Simulation summary

## Pd5O8 (F-43m)
DFT-r2SCAN results
hole mass (harmonic mean over directions): 2.868 m_e
shear modulus (Hill average): 29.82 GPa
Young's modulus (Hill average): 83.16 GPa
elastic constant C11: 154.1 GPa
elastic constant C12: 119.9 GPa
elastic constant C44: 43.25 GPa

## Cs3BiTe3 (R3m)
WC results
hole mass (harmonic mean over directions): 1.399 m_e